{"compound": "CrSiTeO₈", "space_group": "No. 2", "method": "r2SCAN+rVV10", "formation energy from the elements [eV/atom]": -1.76}
{"compound": "Cs₇Zn₁₂InSe₁₆ (cesium zinc indium selenide)", "space_group": "No. 1", "method": "r2SCAN+rVV10", "modulus of rigidity [GPa]": 15, "Young's modulus [GPa]": 39}
{"compound": "Na₂Cu₂MgZnTe₄", "space_group": "No. 6", "method": "r2SCAN", "V/N [A^3/atom]": 26.5}
{"compound": "intermetallic MnRh₃Ga₄", "space_group": "No. 139", "method": "r2SCAN", "modulus of rigidity [GPa]": 50, "Young's modulus [GPa]": 137}
{"compound": "NaCo₃Ge₄ (sodium cobalt germanide)", "space_group": "No. 166", "method": "r2SCAN", "V/N [A^3/atom]": 16.1}
{"compound": "Ni7In2GaN2", "space_group": "Amm2", "system": "(001) surface", "method": "RPBE", "oxygen adsorption energy calculated with the RPBE functional [eV]": 0.93, "ΔE_CO* (RPBE) [eV]": -1.01, "RPBE adsorption energy of O relative to that of CO [eV]": 1.94}
{"compound": "Li₄HgCdSn₂S₈", "space_group": "No. 6", "method": "r2SCAN+rVV10", "density [g cm⁻³]": 3.85, "energy relative to competing phases [meV/atom]": 0, "cohesive energy [eV/atom]": 3.44}
{"compound": "Bi₃B₅O₁₂", "space_group": "No. 62", "method": "HSE06+D3", "formation energy from the elements [eV/atom]": -2.08}